We ran r2SCAN meta-GGA on Y8ZnSe4S3 [R-3m] and found that its width of hyperbolic range is 0.00 eV and its mean interband ε2 from 800 to 2500 nm is 25.

When CsHg4I [F-43m] is calculated with r2SCAN shifted to the HSE06 gap, the refractive index at long wavelengths is 2.97, the electronic permittivity is 8.81, the refractive index at 589 nm is 3.89, the onset of direct absorption at 1 per μm is 1.19 eV, the calculated onset above band gap is 0.30 eV and the onset of direct absorption at 10 per μm is 2.11 eV.